DFT results

At the mBEEF level, Y2BiO2 in I4/mmm (+1.5% uniaxial strain along [100]) (remark: doubtful) shows a strain energy of 0.656 meV atom⁻¹.
At the PBEsol level, Mg3N2 (magnesium nitride) in R-3c (-0.5% uniaxial strain along [0001]) shows a strain energy of 0.180 meV atom⁻¹ and a uniaxial normal stress (compression negative) of -0.874 GPa.
At the HISS+SOC level, BaIrRhO6 in P312 (+1% uniaxial strain along [0001], other dimensions held) shows a strain energy of 0.502 meV atom⁻¹ and a uniaxial normal stress (compression negative) of 1.096 GPa.
According to LDA, AlBN2 in Pm (-1.5% biaxial strain in the (100) plane) has a strain energy of 4.477 meV atom⁻¹ and a ⟨σ∥⟩ (tension positive) of -5.133 GPa.
According to Stillinger-Weber (force field), ordered Cd0.5Zn0.5S0.5Se0.5 in R3m (-4.5% uniaxial strain along [0001]) has a strain energy of 15.80 meV atom⁻¹ and a uniaxial normal stress (compression negative) of -4.712 GPa.
According to MACE-MPA-0 (machine-learned potential), thortveitite-type indium germanate in C2/m (+1.2% shear strain between [100] and [010]) has a strain energy of 0.279 meV atom⁻¹ and a τ of 0.554 GPa.
According to LDA, ordered CuIn0.5Al0.5Se2 in I-4 (+1.5% biaxial strain in the (001) plane, other dimensions held) has a strain energy of 4.433 meV atom⁻¹ and a ⟨σ∥⟩ (tension positive) of 2.236 GPa.
At the r2SCAN+D3(BJ)-ATM level, SrCa3O4 in Pm-3m (+1% biaxial strain in the (001) plane) shows a strain energy of 2.202 meV atom⁻¹ and a ⟨σ∥⟩ (tension positive) of 2.357 GPa.